Task: estimate the r2SCAN meta-GGA result for an O atom (bonded to 1 Ga and 3 Zn; 3.38 Å from the defect) at an O vacancy (charge 0; the missing O was bonded to 1 Ga and 3 Zn; nearest metals Zn at 1.6 Å, Zn at 1.7 Å, Ga at 1.8 Å, Zn at 2.3 Å and Zn at 3.5 Å) in amorphous oxide of Ga and Zn in the atomic ratio 1:2 (remark: not checked against measurements; a learned potential made the glass; with the core hole its sign may differ).
Answer: initial-state ΔBE(O 1s) vs. the O mean in the defect-free film 0.04 eV and change in the atom's initial-state O 1s binding energy on introducing the defect -0.05 eV